First-principles data

- NiHfSiH (P$\bar{6}$m2, #187): DFT (PBEsol) energy of formation -0.7 eV/atom
- Y$_{2}$O$_{2}$Se (P$\bar{3}$m1, #164): DFT (r2SCAN) energy of formation -3.4 eV/atom
- RbVCl3F3 (P1), no spin: r2SCAN+rVV10 energy of formation -2.3 eV/atom
- Th3P4-type Th$_{3}$As$_{4}$: hybrid DFT (HSE06) energy of formation -1.6 eV/atom
- SnZnY (P6$_{3}$/mmc, #194): DFT (r2SCAN) energy of formation -0.7 eV/atom
- YKGe$_{4}$ (R$\bar{3}$m, #166): DFT (r2SCAN) energy of formation -0.4 eV/atom
- Ni$_{4}$Ho$_{3}$CaB$_{16}$ (I$\bar{4}$m2, #119): DFT (PBEsol) energy of formation -0.6 eV/atom
- Na2Sr2Hg (I4/mmm): DFT (r2SCAN) energy of formation -0.2 eV/atom
- Al$_{5}$Ni$_{2}$Li (I4/mmm, #139): DFT (r2SCAN) energy of formation -0.3 eV/atom
- PbInS2 (R-3m): DFT (r2SCAN) energy of formation -0.6 eV/atom
- ZnZr$_{7}$ (Cmm2, #35): DFT (PBEsol) energy of formation 0.0 eV/atom
- Y$_{2}$IO$_{6}$Cl (P2$_{1}$2$_{1}$2, #18): DFT (r2SCAN) energy of formation -2.1 eV/atom
- ZnBeNi$_{2}$ (P4/mmm, #123): DFT (r2SCAN) energy of formation -0.3 eV/atom
- AlO$_{3}$H$_{3}$ (P$\bar{1}$, #2): r2SCAN+D4 energy of formation -1.9 eV/atom; vs experimental value: AlO3H3 (phase not stated): formation enthalpy -304.9 kcal/mol (291 K, precipitated)
- Bi$_{3}$SI$_{7}$ (P3m1, #156): r2SCAN+D4 energy of formation -0.5 eV/atom
- Cs2ZnSiO4 (I-4): DFT (LDA) energy of formation -2.4 eV/atom
- In$_{2}$SiS$_{3}$ (P$\bar{1}$, #2): r2SCAN+rVV10 energy of formation -0.6 eV/atom
- Nb$_{2}$MgO$_{4}$ (Imm2, #44): DFT (r2SCAN) energy of formation -2.7 eV/atom
- L10 GaTi (P4/mmm, #123): r2SCAN+rVV10 energy of formation -0.5 eV/atom
- Mn$_{3}$As$_{2}$ (Amm2, #38): DFT (r2SCAN) energy of formation -0.3 eV/atom
- SrLiP (P6$_{3}$/mmc, #194): DFT (r2SCAN) energy of formation -1.2 eV/atom
- Ca$_{3}$C$_{3}$S (P2$_{1}$, #4): DFT (r2SCAN) energy of formation -0.9 eV/atom
- antiperovskite Mg$_{3}$SbN: DFT (r2SCAN) energy of formation -0.8 eV/atom
- BiAu$_{2}$Sc (P4/mmm, #123): DFT (r2SCAN) energy of formation -0.4 eV/atom